First-principles data

| Formula | Symmetry | Case | Functional | V/N [Å3/atom] |
|---|---|---|---|---|
| Ag2InBS4 | I-4 | +2% biaxial strain in the (001) plane | PET-OMat-S (machine-learned potential) | 20.8 |
| tetragonal Pd4Ni intermetallic | I4/mmm, #139 | uniaxially strained by +2% along [110] | HSE | 14.5 |
| InAl4As4Bi | R3m | - | r²SCAN | 25.7 |
| orthorhombic potassium lithium iodide K3Li2I5 | Imm2, #44 | - | r²SCAN | 39.9 |
| tetragonal calcium lanthanum indium nitride Ca2LaInN | P4/mmm, #123 | - | PET-MAD-S 1.6 (machine-learned potential) | 24.7 |
| tetragonal gallium aluminum nitride Ga2AlN3 | I-4m2, #119 | uniaxially strained by +1.6% along [110] | PET-OMAD-S (machine-learned potential) | 11.1 |
| SrCaZrPbO6 | R3 | - | MS-PBEl | 14.5 |
| hexagonal LaAlSn intermetallic | P-6m2, #187 | - | PET-OMat-S (machine-learned potential) | 26.8 |
| monoclinic scandium indium nitride Sc5InN6 | P2/m, #10 | - | HSE | 11.5 |
| orthorhombic magnesium zinc oxide Mg3ZnO4 | Imm2, #44 | - | optPBE-vdW | 11.5 |
| hexagonal Ba1 O1 Se1 Zn1 | P63mc, #186 | - | SCAN+rVV10 | 22.6 |
| tetragonal indium aluminum phosphide InAl2P3 | I-4m2, #119 | under 2 GPa | GGA-PBEsol | 21.5 |
| hexagonal CuInBi intermetallic | P63mc, #186 | - | optB88-vdW | 25.0 |
| CaSnS2 | P4/mmm | - | SCAN | 23.8 |
| monoclinic Bi2 S1 Se1 Te1 | P21/m, #11 | - | r2SCAN+D3(BJ) | 30.6 |
| Ba2PtAu | Amm2 | at 6 GPa | SevenNet-l3i5 (machine-learned potential) | 28.5 |